First-principles data

Q: What does DFT (r2SCAN) give for YRuRhGa2 (I-4m2)?
A: The Y-4d N(E_F) per eV per Y atom is 0.24, the Ru-4d N(E_F) per eV per Ru atom is 0.25, the Rh-4d N(E_F) per eV per Rh atom is 0.13, the Ga-4s N(E_F) per eV per Ga atom is 0.015 and the Ga-4p N(E_F) per eV per Ga atom is 0.25.

Q: What does DFT (r2SCAN) give for Fe₂TiSb (#225)?
A: The spectral reflectance R(λ) at 450 nm is 53 %, the spectral reflectance R(λ) at 550 nm is 48 %, the spectral reflectance R(λ) at 633 nm is 49 % and the spectral reflectance R(λ) at 650 nm is 50 %.

Task: estimate the DFT (r2SCAN) result for CaAu₈Bi₃ (#160).
Answer: V/N 21 Å³ per atom

Q: What does r2SCAN + spin-orbit coupling give for Tl₂CaBr₄ (#55)?
A: The magnitude of the valence-band spin splitting is 0.00 meV, the coefficient α of the SOC-induced valence-band spin splitting is 0.00 eV Å, the conduction-electron spin splitting is 0.00 meV and the SOC-induced spin-splitting parameter α (conduction band) is 0.00 eV Å.